Q: What does r2SCAN+rVV10 give for non-crystalline AlHfO$_x$N$_y$ (Al:Hf = 54:46, O:N = 95:5) (remark: a learned potential made the glass; this method failed its lab check; its conductivities tend to be low)?
A: The κ$_{AF}$(300 K) is 0.893 W/(m·K) and the coefficient of thermal diffusivity at room temperature is 0.361 mm²/s.